harmonic transition-state theory on rev-vdW-DF2 predicts that the surface reaction HCHO* → HCO* + H* on the Si-terminated PtSi(011) surface (axes b < a < c) (remark: this method missed its lab check on barriers) has a log10(k1/s⁻¹), forward step, T = 200 °C of -0.7, a log10(k1/s⁻¹), forward step, T = 300 °C of 1.7, a log10(k1/s⁻¹), forward step, T = 400 °C of 3.4, a log10 of the backward rate constant in site⁻¹ s⁻¹ at 300 °C and unit coverages of 5.3 and a log10 of the reaction probability per gas-surface collision at 300 °C of 0.0.
HSE06-D3(BJ)//r²SCAN+rVV10 gives the reaction C4H10O3P* + H* → BuPO3H2 at a full inhibitor layer of butylphosphonic acid (bound by BuPO3H2 + OH* → PC4H10O3* + H2O; 3.4 per nm²) on amorphous SiO2 with 4.1 OH per nm² (1.45 nm² cell) (remark: r2SCAN+rVV10 missed its lab check on layers' densities and losses; one patch of a glass that a learned potential made; other bonds change too; the slab has a lower form) a reaction energy before product desorption of 0.89 eV, a ΔE_rxn (separated products) of 3.72 eV and an energy required to desorb the gaseous product of 2.83 eV.
LAK on r²SCAN geometries predicts that an O atom (bonded to 1 In, 1 Ga and 1 Zn at 1.81 to 2.05 Å) in a-InGaZnO₄ (cooling rate 3 K/ps) (pristine, quenched model 3) (remark: such values missed their lab check; a learned potential made the glass) has a ¹⁷O C_Q of 5.37 MHz.
RPBE predicts that the interface between two L1_2-Al₃Sc(111) slabs with 3.5 interfacial O atoms per nm² (stacking from bottom to top, close-packed rows parallel, leads aligned) (remark: the same calculation in r2SCAN missed its lab check; an idealized interface) has an interface-stack work of separation, weakest plane of 1.54 J/m^2.
optB88-vdW//rev-vdW-DF2 predicts that MoOI* → MoI* + O* on Mo(321) (remark: the same calculation in rev-vdW-DF2 missed its lab check) has a forward barrier Ea,fwd, referenced to the adsorbed reactant of 0.64 eV.
PBEsol ΔSCF on r²SCAN+rVV10 geometries gives a C atom (bonded to 3 H and O) of intact adsorbed MeOH on clean (1̄11)-oriented monoclinic ZrO₂ surface (θ = 0.75 nm⁻²) (remark: its lab check passed, but had no case like this) a C 1s BE (vs. E_vac of the adsorbate-free surface, one-point calibration to experiment) of 291.62 eV.
r²SCAN + transition-state theory gives an O vacancy in amorphous In-Ga-Zn oxide (In:Ga:Zn = 1:3:2) (168-atom sample no. 3) (remark: a learned potential made the glass; not checked against measurements) an activation energy of the defect diffusion coefficient, charge +2, 100–400 °C of 1.33 eV and a log10 of the diffusion prefactor in cm²/s (charge +2, 100 to 400 °C) of -2.1.
HSE06 on r²SCAN geometries predicts that a Ga atom (neighbours O at 1.84, 1.84, 1.87 and 1.87 Å; nearest metal Zn at 2.86 Å; 3.72 Å from the defect) at interstitial H (charge +1; as a hydroxyl; nearest metals Zn at 2.3 Å, Zn at 2.3 Å, Zn at 2.5 Å, In at 2.6 Å and In at 2.7 Å) in amorphous In-Ga-Zn oxide (In:Ga:Zn = 3:1:2) (remark: such values missed their lab check; a learned potential made the glass) has a ⁷¹Ga C_Q of 11.3 MHz and an asymmetry parameter of the nuclear quadrupole interaction of 0.34.
ωB97M-V/SMD//B3LYP-D4 with no outer waters gives the aqueous conversion of [In(C2H4NO2)(H2O)4]²⁺ (octahedral, singlet, ligand bound by 1 O on N and 1 carbonyl O, protonated at amide N) to [In(C2H4NO2)(H2O)6]²⁺ (dodecahedral, singlet, ligand bound by 1 O on N and 1 carbonyl O, protonated at amide N) (balanced by liquid water; ligand, in any protonation state: acetohydroxamate) (remark: not checked against measurements) a ΔG° at 25 °C of 23.2 kJ/mol.
r²SCAN+rVV10 predicts that the reaction Al-O + CH3OH → Al-OCH3 + H-O of one molecule with one Al-O bond in Al₂O₃ in the amorphous state (at one 1.81 Å bond picked as typical, with the attacked Al bonded to 4 O, and the leaving O to 4 Al at angles of 105°, 106° and 109° to the bond, at the transition state) (remark: a learned potential made the glass; other bonds change too; a higher saddle may lie on the way) has an imaginary frequency (rest of the glass fixed) of 743 cm-1, an Al–O distance for the scissile bond (attacked to departing atom) of 2.95 Å, a distance from the molecule-derived O to the attacked Al site of 1.96 Å, a distance d(O–H) between the molecule's O and the H being transferred of 1.09 Å and an O(leaving)–H(transferred) distance of 1.34 Å.
r²SCAN + Landauer transport predicts that the interstitially O-doped (113) twin boundary of C54-TiSi₂ (solute coverage 2.79 nm⁻², axes a < b < c) (remark: this method missed its lab check on pure metals' clean boundaries; may not be converged) has a solute contribution to the specific grain boundary resistance of 0.55 fΩ m², a specific resistance of 2.22 fΩ m², an electron reflection coefficient R (mean) of 57.1 % and a specific Landauer conductance (per unit area) of 0.2571 ×10¹⁵ S/m².
r²SCAN on r²SCAN+rVV10 geometries gives the adsorbed product of the step HfCl4 → HfCl3* + Cl* on bare monoclinic HfO2(-111) (coverage 0.76 per nm²) (remark: the product may have lower forms) an adsorbate-induced vacuum level shift relative to the adsorbate-free surface of 0.84 eV.
ωB97M-V with measured sublimation enthalpies gives the reaction of RhH(CO)₄(g) with 9/2 O₃(g) to give Rh(s), 4 CO₂(g), 9/2 O₂(g) and 1/2 H₂O(g) (remark: this method missed its lab check) a reaction enthalpy ΔH at T = 298 K of -20.70 eV.
ωB97M-V//ωB97X-D3(BJ) gives the gas-phase dissociation POF2⁻ → POF + F⁻ (remark: not checked against measurements) a 0 K dissociation energy of 3.12 eV.
B2GP-PLYP-D3(BJ)//ωB97X-D3(BJ) gives the gas-phase DEA reaction e⁻ + LiBr → Li + Br⁻ (remark: not checked against measurements) a thermodynamic threshold energy at 0 K of 0.89 eV.
ωB97M-V//ωB97X-D3(BJ) gives gaseous IrO2(OH)2 (name: dihydroxodioxoiridium) a ground-state multiplicity of 2.